DFT results

1. C3H9ClSi (space group P21/m), at 1.5 GPa: r2SCAN+rVV10 (remark: doubtful) hole mass (harmonic mean over directions) 1.611 m_e
2. Sn₄Ir₅Hf (space group P4/mmm), on the lattice of HfIr5Al4: OFR2 computed band gap 0.0 eV